Simulation summary

At the optB88-vdW//rev-vdW-DF2 level, the reaction AlI2* → AlI* + I* on Mo(321) (remark: the same calculation in rev-vdW-DF2 missed its lab check; a bond is so stretched that an adsorbate may be little more than its pieces; no saddle, as the path falls straight to the products; the top lies below the separated reactants or products) shows a top of the proposed energy profile, referenced to the adsorbed reactant of -0.08 eV.
At the HSE06 ΔSCF on r2SCAN+rVV10 geometries level, a C atom (in C7H19HfN2O; bonded to 3 H and O) of the adsorbed product of the step O-Hf(NEtMe)3* + MeOH → O-Hf(NEtMe)2(OMe)* + HNEtMe (earlier: Hf(NEtMe)4 binds at O-H and loses NEtMe as HNEtMe) on α-cristobalite SiO2(101) with 4.9 single silanols per nm² (coverage 0.61 per nm²) (remark: its lab check passed, but had no case like this; the product may have lower forms) shows a C 1s core-electron binding energy (CEBE) from the adsorbate-free substrate's vacuum level on a scale anchored to one measured line of 291.66 eV.
At the r2SCAN+rVV10 level, the reaction Si3H8(g) → SiH(SiH3)2* + H* (dissociative adsorption) at the two atoms of one dimer (bare Si and bare Si) on otherwise H-terminated Si(001)-(2×1) (2.36 nm² cell) shows a difference in zero-point energy between the transition state and the adsorbed state of -0.04 eV, a ZPE correction to the apparent activation barrier, measured from the separated reactants of -0.01 eV, a change in the pre-reaction adsorption energy on including ZPE of 0.03 eV and a difference in zero-point energy between the product and the separated reactants (product minus reactants) of 0.05 eV.
At the harmonic transition-state theory on rev-vdW-DF2 level, the reaction SiH2Cl* → SiHCl* + H* on W(110) (remark: this method missed its lab check on barriers) shows a log10 of the site-normalized backward rate constant in s⁻¹ at unit coverages, 300 °C of 8.9.